First-principles data

compound; space group; system; functional; remark; result
BaGeOsO6; P312, No. 149; neutral Ge_i center, 27-atom cell; r2SCAN; -; max. displacement of host atoms 0.511 Å
Ga2TaTi3C2 (11-20); P3m1, No. 156; 4.6 Å film; HSE06; -; work function Φ 3.76 eV
Ag3Zr2; P4/nmm, No. 129; -; PET-OMat-S (machine-learned potential); -; lowest zone-centre optic mode frequency (negative when imaginary) 54.23 1/cm
SnSc5ZrMg; Amm2, No. 38; -; HSE06; -; mean atomic volume 23.4 Å^3/atom
SnHgS2; P-3m1; (11-20) surface, 5.4 Å film; rev-vdW-DF2; -; computed band gap E_g 0.84 eV
triclinic copper(II) tungstate (110); -; 6.9 Å film; r2SCAN; not the ground state; largest local magnetic moment (spin contribution) 0.712 μ_B
TiGe3O8; P2/m, No. 10; neutral Ge_Ti center, 48-atom cell; HSE06; -; "computed largest gap near E_F 3.378 eV; computed HOMO-LUMO energy gap ΔE_HL 3.378 eV"
Mg5STe3Se; Cm; -; TASK; -; harmonic mean of the directional hole effective masses 0.716 m_e
Al4TeSeS2; Cm, No. 8; -; r2SCAN+D3(BJ); -; conduction-band effective mass 0.46 m_e
3C-carborundum; -; Li_Si center, 1 in 27; TASK; -; "total magnetic moment per cell 3 μ_B; largest local magnetic moment (spin contribution) 0.207 μ_B"
ordered In0.4Al0.6Sb (100); I-4m2, No. 119; 8.9 Å film; MGGAC; -; E_vac − E_CBM 4.08 eV
GaZnAgSe3 (010); Cm, No. 8; 10.0 Å film; optB86b-vdW; -; IP 5.71 eV
MoTa2Ti; Immm, No. 71; -; r2SCAN+SOC; -; mean atomic volume 17.1 Å^3/atom
Zn2GeSi2O8; C2/m, No. 12; Sb_Si center, 10% Sb; r2SCAN; -; "total magnetic moment per cell 1 μ_B; largest local magnetic moment (spin contribution) 0.216 μ_B"
ScNi6P4; P-6m2; -; TASK; -; DOS within ~0.4 eV of E_F 0.474 states/eV per atom
In2Au; Fm-3m, No. 225; Ti_Au center, 1 in 8; HSE06; -; DOS within ~0.4 eV of E_F 0.380 states/eV per atom
Sc3Ti3FeBi2; P-62m; -; PBEsol+DMFT; -; "largest paramagnetic-state d-shell local moment at long times 0.504 μ_B; largest unscreened (instantaneous) d-shell local moment 1.854 μ_B; quasiparticle mass enhancement factor m*/m_b 1.232"
InScSr; -; (100) thin film, about 7 Å thick (on the ordered crystal's own axes), with Al for the outermost In; HSEsol; -; DOS within ~0.2 eV of E_F 0.656 states/eV per atom
HfGe3O8; P2/m, No. 10; neutral Li_i center, 48-atom cell, from the pure elements; HSE06; doubtful: it includes the strain energy of another functional's geometry; defect formation energy 0.09 eV
CsRb4Br5; I4/mmm; (110) surface, 13.9 Å film; PBEsol; -; surface formation energy 0.09 J m-2
HfVO4; I41md; -; PBEsol; -; total magnetic moment per atom 0.17 μB/atom
AlAuNb; P6_3/mmc, No. 194; -; MACE-MPA-0 (machine-learned potential); -; mean atomic volume 16.8 Å^3/atom
ZnAg8Au2; -; (001) thin film, about 12 Å thick (on the ordered crystal's own axes), with Cd for the outermost Ag; PBEsol; -; DOS within ~0.2 eV of E_F 0.299 states/eV per atom
ZnZr2N (001); Cmcm, No. 63; 4.4 Å film; r2SCAN; -; "average nearest-neighbor distance ⟨d_NN⟩ 2.347 Å; slab thickness between the outermost nuclei 2.369 Å; smallest interatomic separation 2.236 Å"
AlIn3Sc3N7; R3m, No. 160; Y_Sc center (site 1 of 3), 1 in 9; r2SCAN+SOC; -; energy of substitution 0.84 eV
Hg2CdS3; Cm, No. 8; neutral Hg_Cd center, 30-atom cell; PBEsol; -; "average nearest-neighbor outward relaxation at the defect site 0.018 Å; max. displacement of host atoms 0.018 Å"
La6SiP2Se3; C2/m, No. 12; neutral H_i center, 36-atom cell; HSE06; -; DOS within ~0.4 eV of E_F 0.283 states/eV per atom
ordered Sn0.5Si0.375Ge0.125; P3m1, No. 156; -; MACE-MPA-0 (machine-learned potential); -; incompressibility 56 GPa
AgAu2 (100); Pnma, No. 62; 5.8 Å film; PBEsol; doubtful: the k-mesh, or the interpolation on it, may be too coarse; work function Φ 4.80 eV
MnCaCsCl6; C2, No. 5; -; HSE12; doubtful; conduction-band effective mass 6.72 m_e
Ru5Ti4Ge (110); P4/mmm, No. 123; 8.6 Å film; PBEsol; -; surface formation energy 2.47 J m-2
Zr3Pt3ZnAl2; Amm2; (010) surface, 18.3 Å film; r2SCAN; -; "average nearest-neighbor distance ⟨d_NN⟩ 2.656 Å; slab thickness between the outermost nuclei 16.64 Å; smallest interatomic separation 2.537 Å"